DFT results

1. NiAu5 (space group Cmmm): r2SCAN-L calculated band gap 0.00 eV
2. ordered Ge0.5Si0.5O2 (space group Cmmm): HSEsol calculated band gap 5.18 eV